Simulation summary

[In(C3H4N2)2(OH)(H2O)3]²⁺(aq), octahedral, singlet, ligand bound by 2 ring N, protonated at ring N ×2; ligand, in any protonation state: imidazole / ωB97M-V/SMD//B3LYP-D4 with no outer waters / In charge in Knizia's intrinsic atomic orbital scheme: 1.55 e / mean intrinsic atomic orbital charge per imidazole ligand: 0.30 e / mean net charge per inner-sphere water molecule in the intrinsic atomic orbital basis: 0.16 e / IAO partial charge of the OH ligand: -0.62 e / q_IAO(most positive H): 0.437 e